LDA run on ordered Rb0.2Na0.8I in C2/m, neutral antisite I on the Na sublattice (site 1 of 2), 30-atom simulation cell, with respect to the elemental phases (remark: doubtful: it includes the strain energy of another functional's geometry) finished: ΔEf = 2.51 eV
MACE-MPA-0 (machine-learned potential) run on SrRhO6I in P312 finished: compression modulus = 79 GPa